First-principles data

r2SCAN+rVV10 run on C20H8F6O6 (P-1) finished: m*_DOS (electrons) = 9.7 m0, CB effective density of states at room temperature = 7.6e+20 per cm³, energy separation between the two lowest conduction bands = 0.46 eV, hole effective mass m_h* = 2.2 m0, hole DOS effective mass = 2.7 m0, effective density of states in the valence band at room temperature = 1.1e+20 per cm³
DFT (r2SCAN) run on B4 F1 K1 O6 (#9) finished: m*_DOS (electrons) = 0.64 m0, CB effective density of states at room temperature = 1.3e+19 per cm³, energy separation between the two lowest conduction bands = 0.97 eV, hole effective mass m_h* = 9.0 m0, hole DOS effective mass = 20 m0, effective density of states in the valence band at room temperature = 2.2e+21 per cm³
DFT (r2SCAN) run on F12 K2 Li1 Rh3 (#166) finished: m*_DOS (electrons) = 21 m0, CB effective density of states at room temperature = 2.4e+21 per cm³, energy separation between the two lowest conduction bands = 0.00 eV, hole effective mass m_h* = 9.1 m0, hole DOS effective mass = 9.6 m0, effective density of states in the valence band at room temperature = 7.5e+20 per cm³
r2SCAN+U+rVV10 run on Co1 F12 Sb2 (#2) finished: distance to the convex hull = 0.0 meV atom⁻¹, ρ = 4.59 g/cm3, formation enthalpy with spin-orbit coupling = -2.451 eV per atom